Ir(111)-(2×2) with 0.25 ML of O in fcc sites, surface Ir atom (bonded to 9 Ir, and to Cl of the adsorbate; 1.2 Å below the adsorbate-free surface's top heavy atom; one of 2 alike) beside intact adsorbed TaCl5, at a coverage of 0.98/nm² by r2SCAN ΔSCF on r2SCAN+rVV10 geometries (remark: its lab check passed, but had no case like this; at best metastable, as a reacted form is lower; a bond of the surface opens) => Ir 4f7/2 BE (vs. EF, one-point calibration to experiment) 60.49 eV, iridium 4f7/2 core-electron binding energy shift (ΔCEBE) from the same level in the substrate -0.32 eV, initial-state term of ΔEB(Ir 4f7/2) relative to the substrate line -0.37 eV, final-state relaxation term in BE(Ir 4f7/2) − BE(substrate Ir 4f7/2) 0.05 eV
pristine IrO₂ (110) facet, surface Ir atom (bonded to 6 O; 1.2 Å below the surface's top heavy atom; one of 6 alike) by PBEsol ΔSCF on r2SCAN+rVV10 geometries (remark: its lab check passed, but had no case like this; the thin slab distorts; its calibration, in a metal, may not carry over) => Ir 4f7/2 BE (vs. EF, one-point calibration to experiment) 61.71 eV